First-principles data

Compound, Case, Functional, Remark, Screening function φ(1.1 Å), Screening function φ(1.2 Å), Screening function φ(1.3 Å), Screening function φ(1.4 Å), Screening function φ(1.5 Å), Screening function φ(1.6 Å)
an isolated pair of neutral Re and Ir atoms, "lowest electronic state found, the interaction energy over the bare nuclei's repulsion", scalar-relativistic r2SCAN, "not checked against measurements; lacks spin-orbit coupling, which matters here", 0.00233, 0.00153, 0.000979, 0.000603, 0.000348, 0.000177